At the DFT-LDA level, the (101) surface of MgIn2Po4 (I-42m) (17.1 Å film) (remark: doubtful: it includes the strain energy of another functional's geometry) shows a surface energy of 0.40 J/m².
According to DFT (PBEsol), LiNaTeF6 (P312, #149) has a formation energy of -2.41 eV per atom.
At the HSE12s level, a Ni dopant on a Pt site in L12-ordered Pt3Co (1 in 24) shows a density of states within about 0.4 eV of the Fermi level of 0.499 states/eV per atom, a spin polarisation near the Fermi level of -11.73 % and a largest spin moment on one atom of 2.668 μB.
According to HSE06 hybrid DFT, the (11-20) facet of Sc2N (P6_3mc, #186) (4.8 Å film) has a density of states within about 0.2 eV of the Fermi level of 0.727 states/eV per atom.
According to MACE-MPA-0 (machine-learned potential), Dy3PdIn5 (P-62m) has a formation energy of -0.57 eV per atom.
At the r2SCAN meta-GGA level, the (100) facet of Au3Zr (Pmmn, #59) (7.2 Å film) shows a surface energy of 1.39 J/m².
According to HSE06 hybrid DFT, the (100) surface of LaPdAgSn2 (P4/nmm) (9.1 Å film) has a work function of 4.10 eV.
At the DFT (PBEsol) level, an Al dopant on a Pb site in AuCu3-type Pb3U (Pm-3m, #221) (1 in 24) (remark: not the ground state) shows a density of states within about 0.4 eV of the Fermi level of 1.976 states/eV per atom, a spin polarisation near the Fermi level of 62.88 %, a net spin moment of the cell of 19.82 μB and a largest spin moment on one atom of 2.286 μB.
At the rev-vdW-DF2 level, a 2D sheet of Ge2SeTe (Pmc2_1, #26) (2 layers) (remark: doubtful: the cells may differ in a second way, such as a distortion that only some of them made, so their differences needn't come from the stated change) shows a cleavage energy of 0.44 J/m².
According to DFT (PBEsol), the (010) facet of Pd5Fe (Cmmm, #65) (22.9 Å film) has a surface energy of 1.81 J/m².
At the HSE06 hybrid DFT level, the (001) facet of TlK2Br3 (Immm, #71) (7.0 Å film) shows a mean distance to the nearest neighbour of 3.298 Å, a distance between the film's outermost nuclei of 4.746 Å and a shortest distance between two atoms of 3.249 Å.
According to r2SCAN meta-GGA, a neutral Au vacancy (site 2 of 3) in InAu3Zr4 (P4/mmm, #123) (32-atom cell, from the pure elements) has a formation energy of 2.66 eV.